rev-vdW-DF2//r2SCAN+rVV10 predicts that the reaction HfCp2Cl2 → Hf(C5H5)2Cl* + Cl* (opening one of the surface's Si-Si bonds; HfCp2Cl2 = dichlorobis(cyclopentadienyl)hafnium) on H-capped silicon (100)-(2×1) surface, one H on each atom of the dimers (1.18 nm² cell) (remark: r2SCAN+rVV10 missed its lab check on barriers; a lower path may exist; the saddle may be that of another motion) has an activation barrier relative to the adsorbed state of 2.06 eV and an energy of the transition state with respect to the separated reactants of 1.53 eV.
rev-vdW-DF2//r2SCAN+rVV10 gives the reaction O-SiH(NMe2)2* + H → O-SiH(NMe2)(NMeCH2)* + H2 (hydrogen abstraction by a radical; following O-H* + SiH(NMe2)3 → O-SiH(NMe2)2* + HNMe2; the grafted Si is bonded to one O of the surface) on α-cristobalite SiO2(101) with 4.9 single silanols per nm² (1.63 nm² cell) (remark: not checked against measurements) an Ea from the adsorbed state of -0.01 eV, an ETS − E(separated reactants) of -0.07 eV, a reverse reaction barrier relative to the adsorbed product state of 0.47 eV and a maximum uphill energy along the full pathway through desorption, from any state to any later one of 0.04 eV.
HSE06-D3(BJ)//r2SCAN+rVV10 with a ωB97M-V cluster correction predicts that the etch step (*N)2(*NH)TiF + H2O(g) → (*N)2TiF(OH)···*NH2 (H2O adding across the Ti-N back bond (to *NH); Ti in place of the reacting Si atom) on β-Si3N4(0001) with 6.0 NH2 and 6.0 NH per nm² (1.50 nm² cell) (remark: r2SCAN+rVV10 missed its lab check on barriers) has an Ea (from the adsorbed state) of 0.81 eV, an energy of the transition state with respect to the infinitely separated reactants of 0.31 eV and a reverse activation energy of 0.71 eV.
HSE06-D3(BJ)//r2SCAN+rVV10 predicts that the reaction Si2H6(g) → SiH3* + SiH3* (dissociative adsorption; the two halves go to neighbouring atoms of two dimers in one row) at whichever two nearby dimer atoms give the lowest path (bare Ge and bare Ge) on clean germanium-terminated silicon (001) surface, 2×1 (2.36 nm² cell) (remark: r2SCAN+rVV10 missed its lab check on barriers; a lower path may exist) has an Ea from the adsorbed state of 0.94 eV, an ETS − E(separated reactants) of 0.19 eV, a reverse activation energy of 2.11 eV and an energetic span δE, max(Ej − Ei) with state j after state i of 0.94 eV.